compound, space group, system, method, result, lab value
monoclinic ordered Hf₀.₂₅Ti₀.₇₅Si, No. 6, uniaxial strain ε = -1.2% along [001], DFT (r2SCAN), density of states within about 0.2 eV of the Fermi level 0.252 states/eV per atom, -
trigonal HgCdMgSe₃, No. 156, biaxially strained by -1.6% in the (112̄0) plane, DFT (PBEsol), volume 27.3 Å³ per atom, -
rhombohedral CrCdSe₂, No. 160, uniaxial strain ε = +2% along [112̄0], DFT (PBEsol), mean transverse strain -0.864 %, -
ZrTiO4, Cmmm, +0.8% biaxial strain in the (100) plane, rigid-ion Morse (force field), volume 11.7 Å³ per atom, -
HfZrTi2W8, P3m1, -1.2% biaxial strain in the (0001) plane, DFT (r2SCAN), volume 17.6 Å³ per atom, -
InYN2, R3m, -, hybrid DFT (HSE06), computed smallest direct gap 1.745 eV, -
hexagonal tin(IV) oxide, No. 180, -, SevenNet-0+D3(BJ) (machine-learned potential), formation energy -1.29 eV per atom, "SnO2 (tetragonal, P42/mnm): formation enthalpy = -580.7 kJ/mol (298 K)"
rhombohedral BiCuNCl, No. 160, -, hybrid DFT (HSE06), computed band gap 0.98 eV, -
ilmenite zinc tin trioxide, -, biaxially strained by +1% in the (0001) plane, PET-OMat-S (machine-learned potential), volume 12.1 Å³ per atom, -
orthorhombic TiHfSrBaO₆, No. 25, -, SevenNet-l3i5 (machine-learned potential), formation energy -3.24 eV per atom, -
NbO2, C2/m, -, AM05, density of states within about 0.4 eV of the Fermi level 0.295 states/eV per atom, -
orthorhombic Cu₄CdMg₃O₈, No. 38, -, SevenNet-0 (machine-learned potential), lowest optical phonon at the zone centre (negative if imaginary) 59.90 cm⁻¹, -
LiYMn2F8, I422, -, DFT (r2SCAN), net magnetic moment 0.00 μB per atom, -
MnPtGe, P63/mmc, no spin, DFT (PBE), lattice constant a 4.278 Å; lattice constant c 5.312 Å; density 12.73 g/cm³; mean distance to the nearest neighbour 2.532 Å, -
SrCaPCl, P4/mmm, -, WC, shear modulus (Hill average) 30.58 GPa; Young's modulus (Hill average) 74.55 GPa; elastic constant C11 72.51 GPa; elastic constant C12 31.31 GPa; elastic constant C13 11.41 GPa; elastic constant C33 155.2 GPa, -
tetragonal Pd₆FeMn, No. 123, -, DFT (PBE), density of states within about 0.2 eV of the Fermi level 0.692 states/eV per atom; spin polarisation near the Fermi level -18.72 %; largest spin moment on one atom 3.726 μB, -